amorphous InGaZnO<sub>4</sub> generated with a cooling rate of 270 K/ps, O atom (bonded to 1 In and 2 Ga; to 2 In and 2 Ga without the defect; 3.65 Å from the defect) at interstitial H (charge +1; as a hydroxyl; nearest metals Zn at 2.4 Å, In at 2.6 Å, Ga at 2.6 Å, In at 2.8 Å and In at 2.9 Å) by r²SCAN (remark: such values missed their lab check; a learned potential made the glass) => C_Q(¹⁷O) 3.64 MHz, electric field gradient asymmetry parameter 0.46